DFT results

- amorphous In-Zn-O with In:Zn = 5:1, O atom (bonded to 4 In; 2.99 Å from the defect) (the higher in coupling of 2 such) at an O vacancy with one H 2.8 Å away (charge -1; as H on metal; the missing O was bonded to 2 In and 1 Zn; the metals nearest to the vacant site are In at 1.8 Å, Zn at 1.9 Å, In at 2.5 Å, Zn at 2.7 Å and In at 3.6 Å): LAK on r2SCAN geometries (remark: such values missed their lab check; a learned potential made the glass; it may ionize in a larger cell; metals trap two of the electrons, and in HSE06 such forms are almost never as stable as charge +1) quadrupole coupling C_Q of ¹⁷O 2.15 MHz
- β-Si3N4(0001) with 6.0 NH2 and 6.0 NH per nm², band of the symmetric N-H stretch of NH2 bonded to Si (one mode per cell) at the reacting site before the step N-H* + N-HfCl3* → (N)2HfCl2* + HCl (earlier: HfCl4 binds at N-H and loses Cl as HCl), 1.5 nm² cell: r2SCAN+rVV10 mean length of the stretching bonds 1.008 Å, Cartesian force constant between the bond's two atoms (along the bond) 43.0 eV/Å²
- Zr (P63/mmc), (10-10) surface, 16.9 Å slab, relaxed in the 1×1 cell, cut between atomic planes 1.87 Å apart: r2SCAN (remark: r2SCAN probably overstates the clean faces' magnetism) work function 3.7 eV [lab value: Zr (α, P63/mmc): work function = 4.05 eV]
- interstitial fluorine in amorphous indium gallium zinc oxide (In:Ga:Zn = 1:2:1), E_F − E_CBM = 0, Δμ = 0 with respect to ½F2: HSE06 (relaxed in HSE06) (remark: a learned potential made the glass; not checked against measurements) standard deviation over sites of the formation energy (charge -1) 0.25 eV
- tantalum mononitride (P-6m2), argon interstitial (Ar_i), Ar displaces one N atom and takes its lattice site, in equilibrium with Ar at 1 bar, neglecting compound formation: PBEsol on rescaled r2SCAN geometries (remark: not checked against measurements; the small cell strains the interstitial, raising its energy; a lower, broken-up form of the interstitial isn't counted) log10 of the solubility in Ar atoms per host atom (100 °C) -229.9, log10 of the solubility in Ar atoms per host atom (400 °C) -130.5, log10 of the solubility in Ar atoms per host atom (800 °C) -84.4
- In2O3 in the amorphous phase, In atom (bonded to 6 O; 2.86 Å from the defect) at interstitial H (charge -1; as a hydroxyl; nearest metals In at 2.6 Å, In at 2.7 Å, In at 2.8 Å, In at 2.8 Å and In at 2.9 Å): LAK on r2SCAN geometries (remark: such values missed their lab check, which had only other elements; a learned potential made the glass; metals trap two of the electrons, and in HSE06 such forms are almost never as stable as charge +1; includes a lasting rearrangement of the glass) quadrupole coupling C_Q of ¹¹⁵In -100 MHz
- gaseous MoH(C2H5)(EtCp)2: ωB97X-D3(BJ) dipole moment 1.43 D
- N2H4* → 2 NH2* on Ir(111) with 1.2 EtCp/nm² preadsorbed, cell cross-section 1.61 nm^2: RPBE//rev-vdW-DF2 activation barrier from the adsorbed reactant 0.42 eV, reverse activation barrier from the separately adsorbed products 1.26 eV